First-principles data

CaP (P-6m2) by PET-OMat-S (machine-learned potential) -> average volume per atom 24.4 Å³/atom
HfO2 (Pmn2_1) by GW (G0W0@LDA) -> theoretical E_g 5.61 eV; vs observed: HfO2 (phase not stated): band gap 5.78 eV
Ag3Te2 (P4mm) by DFT-PBEsol (remark: without LO-TO splitting) -> highest-frequency Γ mode without LO–TO splitting 159 cm⁻¹
Ag2HgCl2Br2 (C2) by PET-OMAD-S+D3(BJ) (machine-learned potential) -> E_f -0.48 eV/atom
Sc3IrGa2Al3 (P-62m) by AM05 -> DOS within ~0.2 eV of E_F 0.370 states/eV per atom
MgLa2ZrO6 (C2/m) by DFT (r2SCAN) (remark: doubtful) -> harmonic mean of the directional hole effective masses 2.034 m₀
YRh2NiB (P4/mmm) by DFT (r2SCAN) -> DOS within ~0.2 eV of E_F 0.063 states/eV per atom, direction-averaged Drude plasma frequency 1.967 eV, in-plane Drude plasma frequency 2.169 eV, c-axis unscreened plasma energy 1.486 eV, ρ_0λ averaged over transport directions 83.96 10⁻¹⁶ Ω m², basal-plane ρλ 70.48 10⁻¹⁶ Ω m²
SiC (Imm2) by GFN1-xTB (tight binding) -> lowest Γ-point phonon frequency excluding acoustic modes (imaginary reported as negative) 294.1 cm⁻¹
Ca2Sc2O5 (P4/mmm) by rigid-ion Morse (force field) (remark: doubtful: the cell is unstable against strain in DFT) -> G_Hill 52.03 GPa, Hill-averaged Young's modulus 138.3 GPa, elastic stiffness c11 283.4 GPa, elastic stiffness c12 158.1 GPa, elastic stiffness c13 49.04 GPa, elastic stiffness c33 196.2 GPa
IrSn2 (I4/mcm) by DFT (r2SCAN) -> mass density 11.97 g cm⁻³, ⟨d_NN⟩ 2.815 Å, unit-cell parameter a 6.447 Å, cell parameter along the c axis 5.734 Å, shortest distance between iridium and a neighbouring atom 2.815 Å
AlScIn2N4 (P2/m) by WC (remark: doubtful: it includes the strain energy of another functional's geometry) -> E_f -0.67 eV/atom
CdSe (P3_121) by HISS (remark: doubtful) -> lowest Γ-point phonon frequency excluding acoustic modes (imaginary reported as negative) 18.91 cm⁻¹